Calculated properties

formula & system & functional & remark & result \\
\hline
amorphous HfO2 with 6.7 OH per nm² & reaction O-[C3H9Si]* + Hf(OtBu)4 → O-Hf(OtBu)3* + [C3H9Si]OtBu (Hf(OtBu)4 = tetrakis(tert-butoxo)hafnium) at a full inhibitor layer of (dimethylamino)trimethylsilane (bound by SiMe3(NMe2) + H* → SiC3H9* + C2H7N; 2.5 per nm²), 1.19 nm² cell, gas at 10 Pa & transition-state theory on r²SCAN+rVV10 & not checked against measurements; crowded by its periodic images; one patch of a glass that a learned potential made; with estimated vibrations & lg(r_net / s⁻¹) per site, competing pathways excluded, T = 150 °C -19.9; lg(r_net / s⁻¹) per site, competing pathways excluded, T = 250 °C -17.4; lg(r_net / s⁻¹) per site, competing pathways excluded, T = 350 °C -15.6 \\
clean W(110) surface & MoOCl4 adsorbed on a full inhibitor layer of aniline (bound by aniline → C6H6N* + ½ H2; 2.7 per nm²), 1.48 nm² surface unit cell & r²SCAN+rVV10 & the inhibitors move aside, over an unknown barrier & minimum Cl(molecule)–W(surface) distance 2.55 Å; minimum O(molecule)–W(surface) distance 1.98 Å; h(Mo) of the precursor above the uppermost heavy atom of the unperturbed layer -1.0 Å; adsorbate net charge from Bader analysis -1.49 e \\
clean Cu(110) surface & reaction [C6H6N]* + MoCl5 → Cl* + [C6H6N]MoCl4* at a full inhibitor layer of aniline (bound by aniline → C6H6N* + ½ H2; 3.7 per nm²), 1.08 nm² periodic slab, gas held at 10 Pa & transition-state theory on rev-vdW-DF2//r²SCAN+rVV10 & not checked against measurements; a lower path may exist; an unconfirmed saddle; each molecule is taken to wait as the bound ion; the adsorbed precursor is ionized, so this holds only at about one per cell; with estimated vibrations & log10[k(400 °C)/s⁻¹] for the adsorbed precursor state reacting 4.7 \\
bare TiN(100) & dicobalt hexacarbonyl tert-butylacetylene adsorbed on a full inhibitor layer of butanethiol (bound by BuSH → C4H9S* + ½ H2; 5.6 per nm²), less one molecule per cell,, 1.78 nm² cell & optB88-vdW//r²SCAN+rVV10 & not checked against measurements; its electronic state is in doubt; the reference layer relaxed to a lower form & molecular E_ads, negative for exothermic adsorption -0.80 eV \\
clean Ru(0001) surface & reaction SiC4H10* + SiC4H9* + H* → Si2C4H11* + C4H9* at a full inhibitor layer of butylsilane (bound by SiH3(nBu) → SiC4H10* + H2; 6.3 per nm²), 1.57 nm² surface unit cell & transition-state theory on optB88-vdW//r²SCAN+rVV10 & r2SCAN+rVV10 missed its lab check on layers' densities and losses; with estimated vibrations & Arrhenius parameter Ea for the forward rate constant at 250 °C 2.36 eV; base-10 logarithm of the forward rate constant in s⁻¹ at 250 °C -9.4; log10 of the site-normalized forward reaction rate in s⁻¹ at 250 °C, treating the reaction as irreversible -9.4 \\
amorphous SiO2 with 4.1 OH per nm² & reaction C2F3O2* + H2 → CF3COOH + H* at a full inhibitor layer of CF3COOH (bound by CF3COOH + OH* → C2O2F3* + H2O; 3.4 per nm²), 1.45 nm² cell, gas at 10 Pa & transition-state theory on r²SCAN+rVV10 & this method missed its lab check on layers' densities and losses; one patch of a glass that a learned potential made; the slab has a lower form & log10 of the desorption rate constant of the gaseous product in s⁻¹ at 250 °C 12.8; log10 of the reaction probability at 250 °C -21.0 \\